First-principles data

According to r²SCAN, Al₂Mo₃NiB₄ [Cm, no. 8] has a DOS near EF (about ±0.4 eV) of 0.485 states/eV per atom and a formation energy referenced to the Cmmm phases of Ni₂AlB₂ and Mo₂AlB₂ of 76.20 meV/atom.
According to r²SCAN, Nb substituting for V in Sc2VNi9 [P4/mmm] (1 in 4) has a DOS near EF (about ±0.4 eV) of 0.672 states/eV per atom.
According to HSE12, Hf substituting for Zr (site 1 of 2) in Zr3Ta4C7 [C2/m] (1 in 9) has a DOS near EF (about ±0.4 eV) of 0.194 states/eV per atom.
According to HSE, InAu₈ [C2/m, no. 12] has a DOS near EF (about ±0.4 eV) of 0.232 states/eV per atom.
According to GGA-PBEsol, FeCoPt2 [Cmmm] has a DOS near EF (about ±0.4 eV) of 0.950 states/eV per atom, a spin polarisation near the Fermi level of -51.09 % and a maximum spin magnetic moment on a single atom of 2.998 μ_B.
At the GGA-PBEsol level, Si substituting for C in La3Rh2C2N3 [I4/mmm] (1 in 10) shows a DOS near EF (about ±0.4 eV) of 0.299 states/eV per atom.
At the TM level, the point defect Br_O in corundum-type vanadium sesquioxide (1 in 24) shows a DOS near EF (about ±0.4 eV) of 0.558 states/eV per atom, a spin polarisation near the Fermi level of 74.16 %, a total spin magnetic moment of the cell of 32.97 μ_B and a maximum spin magnetic moment on a single atom of 1.971 μ_B.
According to HISS, the neutral point defect Va_Te (site 3 of 3) in Re₂Mo₂S₅Te₃ [Pm, no. 6] (48-atom cell) has a DOS near EF (about ±0.4 eV) of 0.187 states/eV per atom.
At the HSE level, AlAu₃Mn₂ [P4mm, no. 99] shows a DOS near EF (about ±0.4 eV) of 0.222 states/eV per atom, a spin polarisation near the Fermi level of 6.18 % and a maximum spin magnetic moment on a single atom of 4.446 μ_B.
According to r2SCAN+rVV10, a vanadium-for-Sb substitution in famatinite Cu₃SbS₄ [I4̄2m, no. 121] (1 in 4) (remark: doubtful: the average over energy may be far from the value at the Fermi level itself, and can even change the other way) has a DOS near EF (about ±0.4 eV) of 0.267 states/eV per atom.
At the HSE level, InTi₆Sb₂ [P6̄2m, no. 189] shows a DOS near EF (about ±0.4 eV) of 0.413 states/eV per atom.
According to SG4, the point defect Sn_Ga in GaPtRh₂Sc₄ [R3̄m, no. 166] (1 in 4) has a DOS near EF (about ±0.4 eV) of 0.570 states/eV per atom.